baddeleyite (ZrO2), (Y_Zr + Nb_Zr) complex, -1 charge state, S = 1/2, symmetry close to C1 by PBEsol on HSE06 geometries => sum of Nb atomic spin populations 0.64 electrons, sum of O atomic spin populations 0.23 electrons, sum of Y atomic spin populations 0.00 electrons, sum of Zr atomic spin populations 0.13 electrons
amorphous gallium-zinc oxide (1:5 Ga:Zn), Zn atom (bonded to 4 O at 1.94 to 2.03 Å) (the higher in coupling of 2 such), pristine, quenched model 5 by DFT-r2SCAN (remark: such values missed their lab check; a learned potential made the glass) => ⁶⁷Zn quadrupole coupling C_Q (eQV_zz/h) 23.9 MHz, electric field gradient asymmetry parameter 0.58
a-InGaZnO4, O atom (of those within 4 Å) whose 1s level changes most at an O vacancy holding one H (charge -1; with two electrons trapped on metals) by HSE06 on r²SCAN geometries (remark: such values missed their lab check; a learned potential made the glass; most sites may ionize in a larger cell; some sites aren't minima in HSE06; some sites include a lasting rearrangement of the glass; most sites are probably less stable than at charge +1) => ¹⁷O C_Q magnitude (mean of 66 sites) 4.00 MHz, minimum absolute nuclear quadrupole coupling constant C_Q of oxygen-17 among 66 sites 1.24 MHz, upper end of the range of ¹⁷O C_Q magnitudes across 66 sites 6.53 MHz, ¹⁷O C_Q magnitude std. dev. (1σ, 66 sites) 1.28 MHz, mean abs(C_Q) of ¹⁷O bonded to 2 Ga and 1 Zn (6 sites) 4.64 MHz, mean abs(C_Q) of ¹⁷O bonded to 1 Ga and 2 Zn (5 sites) 4.16 MHz
amorphous SiO2 with one OH group to six Si (modelled as Si36O75H6), one Cl2 molecule, at one cell's bottleneck, in a ring of 10 Si and 10 O atoms, centred 1.65 Å from the nearest atom of the undisturbed glass, closest contact Cl to H 2.58 Å by rev-vdW-DF2 on r²SCAN+rVV10 geometries (remark: not checked against measurements; the glass is a bond-switching model) => activation energy for permeation, from the gas phase to the top of the easiest path through the glass 1.35 eV, migration energy Em (deepest site to the peak of the lowest-barrier path across the glass) 1.90 eV
Si2H6* dissociating into SiH3SiH2* and H* on Ni/Si-terminated NiSi (111) precovered with 1.9 1-dimethylamino-2-propoxide per square nanometre, 1.54 nm² cell, dmap: 1-dimethylamino-2-propoxide by harmonic transition-state theory on rev-vdW-DF2 (remark: this method missed its lab check on clean surfaces' barriers; the layer rearranges into a lower form than its reference; the layer has a lower arrangement that the search missed; the surface itself rearranges) => log10 of the reverse rate constant in s⁻¹ at 300 °C, per site at unit coverages 3.0
otherwise H-covered Si(001)-2×1, band of the symmetric C-H stretch of CH3 bonded to Si (one mode per cell) at the reacting site after the step SiH3CH3(g) → SiH3* + CH3* (at the two atoms of one dimer (bare Si and bare Si)), 2.4 nm² cell by rev-vdW-DF2 (remark: the product may have lower forms) => mean internuclear distance r of the bonds taking part in the stretch 1.102 Å
isolated Zr adatom at the A step of stepped Re(0001) (square microfacet) by transition-state theory on PBEsol with r²SCAN+rVV10's prefactor (remark: the same calculation in r2SCAN+rVV10 missed its lab check on barriers; the prefactor is assumed, and may be tenfold off) => exchange rate per path for step descent at 25 °C 0.0050 s⁻¹, exchange rate per path for step descent at 100 °C 4.3 s⁻¹, exchange rate per path for step descent at 250 °C 9400 s⁻¹, exchange rate per path for step descent at 400 °C 670000 s⁻¹
A-La2O3, (H_i + Zr_La) complex, charge 0, C1 but nearly Cs symmetry, local vibrational mode: the highest of 5 by RPBE at r²SCAN's lattice (remark: the structure may be metastable in r2SCAN) => ω_harm (70-site cell, 1 k-point) 1057 cm^-1
o-Hf0.5Zr0.5O2(100)/a-SiO2 heterostructure, Si atom (bonded to 3 O at 1.60 to 1.75 Å and 1 Hf at 2.96 Å; 1.3 Å from the defect's centre; 0.2 Å into the amorphous SiO2 from the interface) at an O vacancy (charge 0; 0.4 Å into the orthorhombic Hf0.5Zr0.5O2 from the interface) in a stack by HSE06 ΔSCF (remark: atoms' shifts narrowly missed their lab check; one small model of the interface; the alloy is an ordered stand-in; the frozen core made Si's shifts 12% too large in test molecules) => defect-induced shift in the Si 2p binding energy of the same atom -1.18 eV
free-standing (100) slab of polar orthorhombic (Pca21) ZrO2 with 6 cation layers, polar c axis, 1×2 surface cell (51 Å²), unpassivated, 2 Dy_Zr + 1 V_O per cell, Dy in the subsurface (second) cation layer by one-shot HSE06 on r²SCAN+rVV10 orbitals and geometries (remark: the same calculation in r2SCAN+rVV10 missed its lab check; the doped film is only metastable; the doped film is only metastable with the dopants in the middle; includes a rearrangement of a face with the dopants in the middle) => Dy dopant segregation energy referenced to the mid-film position, negative for favorable segregation -0.103 eV per Dy
amorphous indium-gallium oxide (3:1 In:Ga), O atom (bonded to 2 In and 1 Ga at 1.84 to 2.30 Å), pristine, quenched model 8 by DFT-r2SCAN (remark: such values missed their lab check; a learned potential made the glass) => electric quadrupole coupling constant C_Q of the O-17 nucleus 5.11 MHz, electric field gradient asymmetry parameter 0.26
near-interface N vacancy in Si3N4/Si(001), site with 3 bonded Si neighbours, 0.5 Å into Si from interface 2 by DFT-r2SCAN (remark: one site in one model; the carrier is trapped on other atoms nearby; its rebonding leaves an atom further out short of a bond; not converged with the cell's size; the same calculation in HSE06 missed its lab check) => E(0/-1) − EV, with EV of Si 0.24 eV
YAG (Y3Al5O12) (Ia-3d), Cd on Al's site, on the 16a site with 6 O neighbours at a mean 1.92 Å, with the pure elements as reservoirs by r²SCAN with HSE06 band edges (remark: not converged with the cell's size; not checked against measurements) => E_form (EF at midgap) 6.39 eV, energetically most favorable charge state, Fermi level halfway between VBM and CBM -1 e
a 3-layer stack of α-In2Se3-type Ga2Se3 (fourfold side down) in AbBcA BcCaB CaAbC stacking, sites lettered from the bottom, anions in capitals by rev-vdW-DF2 (remark: not checked against measurements; rough, as the gap is nearly or fully closed; sensitive to the choice of valence shells) => binding energy per interface between layers 17.89 meV Å⁻²
α-cristobalite SiO2(101) with a single-silanol density of 4.9 nm⁻², band of the Al-O stretch of O bonded to two Al and C (mixed with the rock of CH3 bonded to C; skeletal bend at Al bonded to C and three O; one mode per cell) at the reacting site after the step O-SiMe3* + [AlMe2(OiPr)]2 → O-Al2Me3(OiPr)2* + SiMe4 (earlier: SiMe3(NMe2) binds at O-H and loses NMe2 as HNMe2), 1.6 nm² per periodic cell by DFT-PBEsol (remark: not checked against measurements; the product may have lower forms; rough, from few k-points) => sum of the two in-plane components of the infrared intensity per cell 26 km/mol
aqueous reaction of H2O2 with GeH(GeH3)2-GeH3 (a model cluster for germanium) that oxidizes the Ge–Ge bond, one-step oxidation pathway at c_etchant = 1 M, model with 3 additional explicit H₂O by LC-ωPBE-D3(BJ)/SMD//B3LYP-D4 (remark: this method missed its lab check) => Gibbs free energy of activation from the separated reactants, 2 × Ge–O formed, Ge–Ge and O–O broken, T = 25 °C 200.0 kJ mol⁻¹
bare (100) facet of TiN, band of the N-Hf stretch of Hf bonded to three Cl and N (mixed with the Ti-N stretch of N bonded to Hf and five Ti; one mode per cell) at the reacting site after the step HfCl4 → HfCl3* + Cl*, 1.2 nm² per periodic cell by r²SCAN+rVV10 (remark: not checked against measurements; the product may have lower forms) => out-of-plane IR intensity per cell 0.2 km/mol
one Al adatom on strained Ta(110) (εxx = εyy = +3%) by DFT-PBEsol (remark: the same calculation in r2SCAN+rVV10 missed its lab check on metal adatoms) => adsorption energy referenced to the isolated gas-phase atom (negative if bound) -4.005 eV
[AsO2(C6H4O2)]³⁻(aq), trigonal pyramidal, singlet, ligand bound by 1 phenolic O; ligand, in any protonation state: catecholate by ωB97M-V/SMD//B3LYP-D4 with no outer waters => WBO(As–O, ligand phenolic) 0.47, Wiberg bond index (WBI) of the As–oxo bond 1.03
ZnO, (N_O + Ag_Zn) complex, charge +3, spin 1/2, about Cs symmetry, nucleus: Zn with 3 O at 1.89 to 1.93 Å, 2.82 Å from the atom with the most spin, mean of 2 alike by DD-PBE0 on HSE06 geometries (remark: the isotropic part lacks core polarization) => isotropic part of the zinc-67 hyperfine coupling 3.03 MHz, ⁶⁷Zn dipolar hyperfine coupling T (A∥ = a_iso + 2T) 1.10 MHz
S diffusion along the Rh(111)/Ta-terminated WC-type TaN(0001) coincidence interface, 16:13 supercell match, relative rotation 13.9°, with the strain (1.5% and 1.5%) applied to TaN by DFT-PBEsol (remark: the same calculation in r2SCAN missed its lab check; an idealized interface; may depend on the cell's width) => energy of the S_Rh–v_Rh pair above the most favourable S configuration there 0.73 eV
amorphous gallium-zinc oxide (1:1 Ga:Zn), Ga atom (bonded to 5 O; 3.04 Å from the defect) at an O vacancy holding two H (charge +2; as one H on metal and a hydroxyl; the missing O was bonded to 1 Ga and 2 Zn; nearest metals Ga at 1.7 Å, Zn at 2.1 Å, Zn at 2.1 Å, Zn at 2.9 Å and Zn at 3.8 Å) by DFT-r2SCAN (remark: not checked against measurements; a learned potential made the glass; without the cell's charged background, about 0.2 eV higher per unit of positive charge; with the core hole its sign may differ) => Ga 1s XPS binding energy shift (initial-state approximation) referenced to the mean of all Ga sites in the defect-free film 0.11 eV, Ga 1s binding energy shift in the initial-state approximation, relative to the same atom without the defect 0.20 eV
dimerized (100) surface of Si0.5Ge0.5 with (2×1) periodicity and one chlorine atom adsorbed on each dimer atom, C atom (in CH3AlCl; bonded to 3 H and Al) of reacted AlMe2Cl (split into CH3AlCl2 (with Cl from the slab, on Cl) and CH3 (on Si)), coverage 0.82 × 10¹⁴ cm⁻² by r²SCAN+rVV10 (remark: one random arrangement of the alloy; other products may be lower) => interatomic distance between bonded C and H atoms 1.09 Å, interatomic distance between bonded C and Al atoms 1.93 Å, height z (z = 0 at the top heavy atom of the adsorbate-free surface) 2.3 Å
bixbyite In2O3, (Zn_In + N_O) complex, charge +1, spin 1/2, on the In site with 6 O at a mean 2.19 Å, about C1 symmetry, nucleus: In with 5 O at 2.16 to 2.20 Å and 1 N at 2.27 Å, 2.27 Å from the atom with the most spin by DFT-HSE06 (remark: the isotropic part lacks core polarization) => principal ¹¹⁵In hyperfine coupling constant of smallest magnitude -102 MHz, principal ¹¹⁵In hyperfine coupling constant of intermediate magnitude -112 MHz, largest-magnitude principal value of the ¹¹⁵In hyperfine tensor -115 MHz
Ge(111), with one H on each top Ge atom, etch step (*Ge)SiBr3 + H(g) → *Ge• + SiHBr3(g) (H• breaking the last Si-Ge back bond, from the Si side), 1.25 nm² cell by r²SCAN+rVV10 (remark: this method missed its lab check on barriers; no saddle was found; semilocal DFT tends to lower or remove radicals' barriers) => activation energy from the initial state 0.00 eV, effective barrier including desorption, defined as the largest rise from any state to a later state 0.36 eV
aqueous reaction H3PO4 + C6H10O3Si2 (SMILES O[Si](O)(O[SiH3])c1ccccc1) → C6H9O6PSi (SMILES O=P(O)(O)O[Si](O)(O)c1ccccc1) + SiH3(OH), 1 mol dm⁻³ in pure water, undissociated forms, no explicit solvent by LC-ωPBE-D3(BJ)/SMD//B3LYP-D4 (remark: checked against only a few measurements) => free energy of reaction ΔGr (T = 25 °C) 7.0 kJ mol⁻¹
the reaction Al(C2H5)3* → Al(C2H5)2* + C2H5* on Al-terminated Al3Ta(110) precovered with 5.7 Br per nm², 1.4 nm² cell by rev-vdW-DF2 (remark: this method missed its lab check on clean surfaces' barriers; the barrier may be far too high, as the path may not begin at the reactant's lowest pose; the layer rearranges into a higher form than its reference, and a lower one may exist; any barrier to entering the layer is left out; only an estimate, as no saddle converged) => transition-state energy referenced to the vapor-phase reactant -0.78 eV
dissociation of adsorbed CH3CH2I into adsorbed CH2CH2I and H on O-precovered Ru(0001) (9.8 O atoms per nm²), slab cell with a surface area of 1.02 nm² by optB88-vdW//rev-vdW-DF2 (remark: the same calculation in rev-vdW-DF2 missed its lab check on clean surfaces' barriers; the barrier may be too high, as the path starts above the reactants' lowest state; any barrier to entering the layer is left out) => transition-state energy referenced to the vapor-phase reactant 0.07 eV
defect complex of an oxygen vacancy and an added nitrogen atom near the a-HfO2/a-In2O3 heterointerface, distance from interface 1 into the amorphous In2O3: 6.5 Å by DFT-r2SCAN (remark: one site in one model; a lower structure may be missing; the defect moves or rebonds away from this site; includes a wider rearrangement of the stack; an unsure charge correction; its depth differs with its charge; not checked against measurements) => binding energy with respect to atomic N (positive = exothermic binding) at EF = EV of amorphous In2O3 8.81 eV, energy released on binding a free N atom, with the Fermi level at mid-gap of amorphous In2O3 7.12 eV, Eb(N) at EF = EC of a-In2O3 (vs. free N atom, Eb > 0 means bound) 5.43 eV
gas-phase reaction of Pt(CH3)2 with H2S giving the oxidative-addition product PtH(CH3)2(SH) by ωB97X-D3(BJ) (remark: a species has a lower, rearranged form; the path may end in a higher isomer of the product) => ΔS of reaction at 1 bar and 298 K -143.1 J/(mol K), zero-point vibrational energy contribution to the heat of reaction 11.6 kJ mol⁻¹
MoP (P-6m2), boron interstitial migration, along the [001] axis of most rapid transport, exposed to B2H6 and H2 at 1 bar each, treated as a dilute solid solution with no compound precipitation by r²SCAN + harmonic transition-state theory (remark: not checked against measurements) => common logarithm of the permeability coefficient in atoms per metre per second at 100 °C -15.6, common logarithm of the permeability coefficient in atoms per metre per second at 400 °C 3.6, common logarithm of the permeability coefficient in atoms per metre per second at 800 °C 12.7
gaseous B(OH2), name: aquaboron by binary-encounter-Bethe (BEB) theory on Hartree-Fock orbitals with an ωB97M-V threshold (remark: this method missed its lab check) => maximum total EI cross section 5.39 Å²